Computed values

We ran MACE-MPA-0 (machine-learned potential) on Ba4IrS6 [R-3c] and found that its elastic tensor component C$_{44}$ is 18.74 GPa, its ν$_{H}$ is 0.263, its aggregate compressional wave velocity V$_{P}$ is 3.531 km/s, its transverse sound velocity v$_{t}$ of the polycrystalline aggregate is 2.003 km/s and its elastic-constant Debye temperature T$_{D}$ is 218.3 K.
When Hf3PdCoPtAl3 [P-6] is calculated with PET-OMat-S (machine-learned potential), the elastic tensor component C$_{44}$ is 87.28 GPa, the ν$_{H}$ is 0.329, the aggregate compressional wave velocity V$_{P}$ is 4.482 km/s, the transverse sound velocity v$_{t}$ of the polycrystalline aggregate is 2.262 km/s and the elastic-constant Debye temperature T$_{D}$ is 294.2 K.
When Nb5Fe4Au [P4/mmm] is calculated with DFT-r2SCAN (remark: doubtful), the elastic tensor component C$_{44}$ is 61.00 GPa, the ν$_{H}$ is 0.358, the aggregate compressional wave velocity V$_{P}$ is 5.039 km/s, the transverse sound velocity v$_{t}$ of the polycrystalline aggregate is 2.366 km/s and the elastic-constant Debye temperature T$_{D}$ is 319.9 K.
We ran EAM (force field) on CoFe$_{8}$Ni [P3m1] and found that its elastic tensor component C$_{44}$ is 31.63 GPa, its ν$_{H}$ is 0.377, its aggregate compressional wave velocity V$_{P}$ is 4.418 km/s, its transverse sound velocity v$_{t}$ of the polycrystalline aggregate is 1.965 km/s and its elastic-constant Debye temperature T$_{D}$ is 290.9 K.
When Ag$_{9}$Au$_{2}$Mn [P4/mmm] is calculated with PET-OMat-S (machine-learned potential), the elastic tensor component C$_{44}$ is 39.60 GPa, the ν$_{H}$ is 0.374, the aggregate compressional wave velocity V$_{P}$ is 3.383 km/s, the transverse sound velocity v$_{t}$ of the polycrystalline aggregate is 1.519 km/s and the elastic-constant Debye temperature T$_{D}$ is 196.0 K.
When BaGe$_{2}$NiSn [I4mm] is calculated with SevenNet-l3i5 (machine-learned potential), the elastic tensor component C$_{44}$ is 22.06 GPa, the ν$_{H}$ is 0.346, the aggregate compressional wave velocity V$_{P}$ is 3.626 km/s, the transverse sound velocity v$_{t}$ of the polycrystalline aggregate is 1.758 km/s and the elastic-constant Debye temperature T$_{D}$ is 207.6 K.
When MgZrPdAg [F-43m] (on the lattice of MgZrPdZn) is calculated with DFT-r2SCAN, the elastic tensor component C$_{44}$ is 49.47 GPa, the ν$_{H}$ is 0.380, the aggregate compressional wave velocity V$_{P}$ is 4.931 km/s, the transverse sound velocity v$_{t}$ of the polycrystalline aggregate is 2.173 km/s and the elastic-constant Debye temperature T$_{D}$ is 282.5 K.
When LaZrNbO6 [P-31c] (on the lattice of LaTiNbO6) is calculated with SevenNet-l3i5 (machine-learned potential), the elastic tensor component C$_{44}$ is 63.94 GPa, the ν$_{H}$ is 0.365, the aggregate compressional wave velocity V$_{P}$ is 6.547 km/s, the transverse sound velocity v$_{t}$ of the polycrystalline aggregate is 3.017 km/s and the elastic-constant Debye temperature T$_{D}$ is 421.4 K.